hexagonal MgC6 [P6/mmm] / optB88-vdW / density of states within about 0.2 eV of the Fermi energy: 0.089 states/eV per atom
trigonal ordered In0.5Al0.5N [P3m1], +1% equibiaxial strain in (0001), other strain components zero / PBEsol (remark: doubtful) / static dielectric constant κ: 11
orthorhombic CrTiCN [Pmmm], (001) biaxial strain, ε = -1.2% / PBE / theoretical bandgap energy: 0.0 eV
tetragonal ordered InP0.5As0.5 [P-4m2], (001) biaxial strain, ε = +2.25% / LDA / minimum optical phonon frequency ω_min at the Γ point (imaginary modes negative): 58.51 cm⁻¹
rhombohedral AlB5N6 [R32], +1.6% uniaxial deformation along [11-20] / PBE+D3(BJ) / mean lateral strain ε_lat: -0.259 %
tetragonal K2HgF2Cl2 [I4/mmm] / vdW-DF2 / direction-averaged hole mass m_h (harmonic mean): 0.722 m₀
tetragonal TlGaBi2 [P4/mmm], +2% equibiaxial strain in (001), other strain components zero / PBEsol / mean in-plane stress (negative in compression): 1.989 GPa
hexagonal silica (SiO2) [P6222] / PBE / minimum optical phonon frequency ω_min at the Γ point (imaginary modes negative): -55.24 cm⁻¹ / one-third of the trace of the high-frequency dielectric tensor: 2.354; vs experiment: SiO2 (α-quartz, P3121): electronic permittivity = 2.4
triclinic ordered Si0.75Ge0.25O2 [P1] / PBEsol (remark: doubtful) / direction-averaged hole mass m_h (harmonic mean): 4.380 m₀
tetragonal MgSn5O6 [P4mm] / rev-vdW-DF2 / E_f: -1.6 eV per atom
monoclinic ordered Si0.5Ge0.5 [Cm] / PBE / theoretical E_g^dir: 0.639 eV
bismuth triiodide (BiI3), nanosheet / PBE / minimum optical phonon frequency ω_min at the Γ point (imaginary modes negative): 25.70 cm⁻¹
monoclinic BiSb3Se2Te3S [Cm], shear strain of +2.4% between the [010] and [100] directions / revPBE+D3(BJ) / strain energy per atom: 1.830 meV atom⁻¹ / τ_shear: 0.856 GPa
rhombohedral LaRu2BiO6 [R32] / r2SCAN / total magnetic moment per atom: 0.2 Bohr magnetons per atom
tetragonal MgY2GeO6 [P4/mmm] / PBEsol / D_calc: 5.747 g cm⁻³ / average nearest-neighbor distance: 1.988 Å / unit-cell parameter a: 3.772 Å / lattice constant c: 7.531 Å / average of the 12 shortest interatomic distances from the Y site: 2.673 Å
fluorite-type PtSn2 [Fm-3m], -1.6% biaxial strain in the (001) plane / PBEsol / D_calc: 10.83 g cm⁻³ / average nearest-neighbor distance: 2.783 Å / shortest Sn nearest-neighbour distance: 2.783 Å / longest Sn–X distance (X = first-shell neighbor): 2.783 Å / strain along the (001) plane normal: 1.979 %